Computed values

r²SCAN+rVV10 predicts that a GaZnAsTe(0001) slab (P3̄m1, #164) has a work function of 5.8 eV. DD-r²SCANH with spin-orbit coupling gives AgLa₂KTe₄ (P2/m, #10) a computed band gap of 2.0 eV. r²SCAN predicts that CdAl2SnAs4 (I-4) has a computed band gap of 0.8 eV. HSE06 predicts that Ni₅Zn₃Mg₇O₁₅ (Imm2, #44) has a volume of 9 Å³/atom. r²SCAN predicts that Cu₂Ti₂Sc₂C₃ (P3̄m1, #164) has a net moment of 0.0 μB/atom. r²SCAN predicts that Ga₄Cr (Im3̄m, #229) has a bulk modulus of 101 GPa. r²SCAN+rVV10 gives Au₂Ac (P6/mmm, #191) a net moment of 0.0 μB/atom. r²SCAN+rVV10 predicts that HfTe4 (P4/nbm) has a shear modulus of 18 GPa and a Young's modulus of 47 GPa.